Calculated properties

Formula  System  Method  Remark  Ta self-force constant (same in all directions) [eV/Å²]
ZB GaAs  Ta_{Ga}, charge +2  HSE06  from a small supercell, whose images affect the defect strongly  17.4